Simulation summary

Q: What does HSE06+BSE give for RbCa$_{2}$Cl$_{5}$ in Immm (shear strain of +2.4% between the [010] and [100] directions)?
A: The binding energy of the first direct exciton is 0.776 eV, the lowest dipole-allowed exciton energy is 5.370 eV and the index of refraction at 589 nm (excitons included) is 1.808.

Q: What does HSE06+BSE give for hafnon (HfSiO$_{4}$) (at p = 5 GPa)?
A: The binding energy of the first direct exciton is 1.006 eV, the lowest dipole-allowed exciton energy is 6.294 eV and the index of refraction at 589 nm (excitons included) is 2.056.

Q: What does HSE06+BSE give for vacancy-ordered double perovskite Cs$_{2}$SnCl$_{6}$ in Fm$\bar{3}$m?
A: The binding energy of the first direct exciton is 1.491 eV and the lowest dipole-allowed exciton energy is 3.091 eV.

Q: What does HSE06+BSE give for rocksalt CaO in Fm$\bar{3}$m (biaxially strained by +1.6% in the (111) plane)?
A: The binding energy of the first direct exciton is 0.494 eV, the lowest dipole-allowed exciton energy is 5.092 eV and the index of refraction at 589 nm (excitons included) is 2.044.
When unstrained CaO (lime, rock-salt, Fm-3m) is measured, the refractive index is 1.833 (at 656 nm).